As measured, SnO2 (rutile, P42/mnm) at ambient pressure has a band gap of 3.5 eV. We ran GW (G0W0 from PBE) on rutile SnO2 in P42/mnm (at 12 GPa) and found that its calculated smallest direct gap is 3.193 eV. We ran DFT-r2SCAN on orthorhombic ordered Mg0.25Cd0.5Zn0.25S in No. 47 (pressure: 3 GPa) and found that its calculated smallest direct gap is 0.883 eV.